reaction Mo((CH3)3CN)2(N(CH3)2)2* → Mo((CH3)3CN)2(CH3NCH2)(N(CH3)2)* + H* on Mo(110) precovered with 3.4 C2H5 per nm², simulation cell of 1.75 nm² in the surface plane; harmonic transition-state theory on rev-vdW-DF2 (remark: this method missed its lab check on clean surfaces' barriers; the layer rearranges into a higher form than its reference, and a lower one may exist; may be too fast, as any rise to the separated fragments isn't counted); log10 of the forward rate constant in s⁻¹ (200 °C) 9.6; log10 of the forward rate constant in s⁻¹ (300 °C) 10.2; log10 of the forward rate constant in s⁻¹ (400 °C) 10.7; log10 of the reaction probability per collision from the gas (300 °C, if the layer doesn't block it) 0.0
on Ru(10-15), the step Ru(cyclo-CCHCHCHCH)(C₂H₅)(CO)₂(a) → Ru(C₂H₅)(CO)₂(a) + cyclo-CCHCHCHCH(a); harmonic transition-state theory on rev-vdW-DF2 (remark: this method missed its lab check on barriers); log10 of the forward rate constant in s⁻¹ (200 °C) 4.8; log10 of the forward rate constant in s⁻¹ (300 °C) 6.4; log10 of the forward rate constant in s⁻¹ (400 °C) 7.5; log10 of the backward rate constant in s⁻¹ (300 °C, per site at unit coverages) -0.8
*CH₃CHCH → *CH₃CCH + *H on Al₃Ta(110) (Al-terminated); harmonic transition-state theory on r2SCAN+rVV10//rev-vdW-DF2 (remark: the same calculation in rev-vdW-DF2 missed its lab check on barriers); log10 of the forward rate constant in s⁻¹ (200 °C) 1.7; log10 of the forward rate constant in s⁻¹ (300 °C) 3.5; log10 of the forward rate constant in s⁻¹ (400 °C) 4.8; log10 of the backward rate constant in s⁻¹ (300 °C, per site at unit coverages) 8.9
the reaction PH* → H* + P* on Al-terminated θ-CuAl2(001); harmonic transition-state theory on RPBE//rev-vdW-DF2; log10 of the forward rate constant in s⁻¹ (200 °C) 10.2; log10 of the forward rate constant in s⁻¹ (300 °C) 10.7; log10 of the forward rate constant in s⁻¹ (400 °C) 11.0; log10 of the backward rate constant in s⁻¹ (300 °C, per site at unit coverages) 6.9